OFR2 gives Pd4As (palladium arsenide) in P-421c an electronic DOS in a window of about ±0.2 eV centered on the Fermi energy of 0.589 states/eV per atom.
When undoped MoNiO4 (C2/m) is measured, the optical gap is 2.81 eV (powder, UV-Vis diffuse reflectance). HSE06 hybrid DFT gives a silicon-for-nickel substitution (site 2 of 2) in alpha-MoNiO4 (1 in 4) (remark: doubtful) a computed widest band gap in the vicinity of the Fermi level of 1.859 eV, a computed HOMO-LUMO gap of 1.161 eV, a total magnetization of the cell of 4 μB and a max. atomic spin moment m_s of 1.695 μB.
OFR2 predicts that SrAu2Al2 in P4/nmm has an electronic DOS in a window of about ±0.4 eV centered on the Fermi energy of 0.470 states/eV per atom.
MACE-MPA-0 (machine-learned potential) gives LaCu2Si2 (lanthanum copper silicide) in Fmmm an atomic volume of 17.3 Å³/atom.